First-principles data

formula, space group, theory, DOS effective mass md* of the conduction band [m₀], effective density of states for electrons at T = 300 K [cm^-3], energy distance from the lowest conduction band to the next [eV], effective mass of holes [m₀], hole density-of-states effective mass [m₀], effective density of states in the valence band at 300 K [cm^-3]
C10H10F4N3NbO, Cc, r2SCAN+rVV10, 7.0, 4.6e+20, 0.00, 9.4, 10, 8.5e+20